Simulation summary

amorphous SiO2 with 4.1 OH per nm², etch step (*O)2SiF2 + HF(g) + MeOH(g) → (*O)SiF3 + *OH + CH3OH(g) (HF breaking the Si-O back bond, with MeOH as the proton's relay; once the site has reacted with 1 HF), at the Si that starts bonded to F at 1.57, F at 1.58, O at 1.60 and O at 1.61 Å, whose 1.61 Å bond breaks, 1.45 nm² cell | RPBE//r2SCAN+rVV10 (remark: not checked against measurements; one patch of a glass that a learned potential made; one site of one small amorphous model; the surface is metastable, as it has a lower form) | co-adsorption energy of both molecules before reaction (negative if bound) -0.75 eV | reaction energy (from the separated reactants to the separated products) -0.46 eV | reaction energy (from the separated reactants to the adsorbed products, before desorption) -0.53 eV | desorption energy of the gaseous product 0.07 eV